DFT results

formula, case, functional, remark, ΔEr (each adsorbed species calculated separately) [eV]
dissociation of adsorbed NH3 into adsorbed NH2 and H on F-precovered Rh(111) (11.9 F atoms per nm²), lateral cell area: 1.01 nm², rev-vdW-DF2, "not checked against measurements; the layer rearranges into a higher form than its reference, and a lower one may exist", 2.19